Task: estimate the PW6B95-D3(BJ)//ωB97X-D3(BJ) result for the gas-phase reaction SiH$_2$Cl$_2$ + HN(CH$_3$)$_2$ → SiH$_2$ClN(CH$_3$)$_2$ + HCl.
Answer: reaction enthalpy at 298 K 22.5 kJ/mol

Task: estimate the RPBE//PBE0-D3(BJ) result for the gas-phase reaction CH3C(O)CHCCH2 → CH2CCHCO + CH3 (remark: not checked against measurements).
Answer: reaction enthalpy at 298 K 315.7 kJ/mol

Task: estimate the PBE0-D3(BJ) result for the gas-phase reaction CH3C(CH3)NH → CH3CNH + CH3.
Answer: reaction enthalpy at 298 K 362.9 kJ/mol and reaction entropy at 298 K and 1 bar 167 J/(mol K)

Task: estimate the r2SCAN+rVV10//PBE0-D3(BJ) result for the gas-phase reaction CuO → Cu + O (remark: not checked against measurements).
Answer: reaction enthalpy at 298 K 322.4 kJ/mol

Task: estimate the ωB97M(2)//PBE0-D3(BJ) result for the gas-phase reaction SiH3Cl + H2O → SiH2Cl(OH) + H2.
Answer: reaction enthalpy at 298 K -89.1 kJ/mol

Task: estimate the ωB97M(2)//PBE0-D3(BJ) result for the gas-phase reaction SiMe(OMe)3 → SiHMe(OMe)2 + HCHO (remark: not checked against measurements).
Answer: reaction enthalpy at 298 K 202.1 kJ/mol

Task: estimate the r2SCAN+rVV10//PBE0-D3(BJ) result for the gas-phase reaction AlH(N(CH3)2)2 → Al(N(CH3)2)2 + H (remark: not checked against measurements).
Answer: reaction enthalpy at 298 K 346.1 kJ/mol

Task: estimate the PBE0-D3(BJ) result for the gas-phase reaction Co(MeCp)2 + NH3 → Co(MeCp)(NH2) + MeCpH (remark: not checked against measurements; a ground state's spin is unsure).
Answer: reaction enthalpy at 298 K 119.9 kJ/mol and reaction entropy at 298 K and 1 bar 70 J/(mol K)